crystal; space group; case; method; remark; result
bare (10-10) surface of GaN; -; ordered monolayer of the thiol C4H10S (R-SH → RS* + H*, R = butyl, H* on a surface anion); r2SCAN+rVV10 on rev-vdW-DF2 geometries; "not checked against measurements; a small difference, which magnifies errors"; "differential reaction energy per molecule from 2.43 to 3.04 molecules/nm² (negative = favorable) -3.3 eV; differential reaction energy per molecule from 3.04 to 4.06 molecules/nm² (negative = favorable) -2.9 eV"
interstitial H near the Si(001)/Si2N2O interface; -; within amorphous Si2N2O, 0.1 Å off interface 2, attached to 1 N in charge state q = +1, to 1 Si in charge state q = -1; HISS; "one site in one model; its depth differs with its charge; the same calculation in HSE06 missed its lab check"; effective Hubbard correlation energy U of the defect at charge 0 -0.97 eV
RhSi; Pnma; interstitial Mo; optB86b-vdW on r2SCAN geometries; "not checked against measurements; it pushes an atom of Rh off its site"; solution energy of Mo relative to bulk Mo 4.02 eV
initially bare rutile SnO2(110), after adsorbing 3.1 HF per nm²; -; 1.29 nm² cell; r2SCAN+rVV10; sensitive to the slab's thickness; "initial mean Bader charge of surface O later bonded to 1 added H -1.22 e; mean net atomic charge (Bader) after modification, surface O with 1 added H neighbours -1.26 e; initial mean bond distance to back-bonded Sn neighbors, intact bonds, for surface O that takes up 1 added H 1.978 Å; average backbond length to Sn after the modification for surface O bound to 1 of the added H (intact backbonds only) 2.104 Å"
InSb (F-43m) with O replacing 1.56% of the Sb atoms (2.3×10²⁰ cm⁻³); -; ordered doping with neutral centers, lattice parameters constrained to undoped r2SCAN+rVV10 values, excluding spin-orbit coupling; r²SCAN; not checked against measurements; "valence-band shift ΔEv relative to the undoped crystal, aligned at the host cores -0.034 eV; retained spectral weight at the valence band maximum (VBM) 93 %; atom-projected weight of O at the valence band edge EV 0.4 %"
Ni(CH2CHCH2)2* → Ni(CH2CHCH2)(CH2CHCH)* + H* on the Si-terminated NiSi2(111) surface with 5.2 CH2CHCH2/nm² preadsorbed; -; slab area 1.15 × 10⁻¹⁴ cm² per cell; harmonic transition-state theory on optB88-vdW//rev-vdW-DF2; "the same calculation in rev-vdW-DF2 missed its lab check on clean surfaces' barriers; the layer has a lower arrangement that the search missed; the layer rearranges into a higher form than its reference, and a lower one may exist; the search may have missed a lower arrangement of the layer; any barrier to entering the layer is left out; may be too fast, as any rise to the separated fragments isn't counted"; log10 of the probability of reaction per impinging gas molecule at 300 °C, provided the layer does not block it -15.2
amorphous In-Ga-Zn-O (In:Ga:Zn = 2:1:2); -; "O atom (bonded to 3 In and 1 Zn; 3.22 Å from the defect) at an O vacancy (charge +2; the missing O was bonded to 2 In, 1 Ga and 1 Zn; nearest metals Ga at 1.6 Å, Zn at 1.9 Å, In at 2.5 Å, In at 2.7 Å and In at 3.3 Å)"; r²SCAN; "such values missed their lab check; a learned potential made the glass; includes a lasting rearrangement of the glass"; "¹⁷O quadrupole coupling C_Q (eQV_zz/h) -2.24 MHz; ηQ 0.42"
ClF3/a-HfO2 (6.7 F nm⁻²); -; intact molecule, surface coverage 0.84 nm^-2; ωB97M-V//r2SCAN+rVV10; "not checked against measurements; partly dissociated, with a bond stretched by over 18%; one small patch, and a learned potential made the glass; the surface is metastable, as it has a lower form; at best metastable, as a reacted form is lower in r2SCAN+rVV10"; electronic adsorption energy ΔE_ads, exothermic negative -0.85 eV
Ti(OiPr)4 adsorbed on W(110), with half a layer of O in threefold hollows (2×1); -; intact molecule, surface coverage 0.59 nm^-2; vdW-DF2; -; shortest bond from adsorbate O to surface W 2.20 Å
(101)-oriented alpha-cristobalite SiO2 with 4.9 Q3 Si-OH surface sites per nm²; -; loss peak (mostly the O-H stretch of hydrogen-bonded OH bonded to Si) in the infrared difference spectrum (after less before, reacting groups only, field normal to the surface, 20 cm-1 line width) of the step Zr-O-H* + Hf(NMe2)4 → Zr-O-Hf(NMe2)3* + HNMe2 (earlier: ZrCl4 binds at O-H and loses Cl as HCl, then H2O replaces the grafted group's Cl with OH, releasing HCl (three times)), computational cell 1.6 nm² in area; r2SCAN+rVV10; "not checked against measurements; the product may have lower forms"; magnitude of the negative IR difference peak per cell, as the intensity of one line of equal height 250 km/mol
a Si dangling bond (backed by one Ge, one O and one Si) near the interface of HfO2/SiO2 on Si0.5Ge0.5(001) strained to Si; -; 0.4 Å into the Si0.5Ge0.5 from interface 4, the lower (001) face of Si0.5Ge0.5 against SiO2, total charge 0, reaction: Si• + H2O → Si-OH + H; r²SCAN; "one path at one site in one model; the released atom ends up bonded, not free; not checked against measurements"; reaction energy -0.23 eV
amorphous In-Ga-Zn oxide (In:Ga:Zn = 1:1:4); -; "O atom (bonded to 1 In, 1 Ga and 1 Zn; 3.13 Å from the defect) at an O vacancy (charge 0; the missing O was bonded to 1 In, 1 Ga and 2 Zn; nearest metals Ga at 1.6 Å, Zn at 1.7 Å, In at 2.1 Å, Zn at 2.6 Å and Ga at 3.3 Å)"; LAK on r2SCAN geometries; "such values missed their lab check; a learned potential made the glass"; ¹⁷O quadrupole coupling C_Q (eQV_zz/h) 3.51 MHz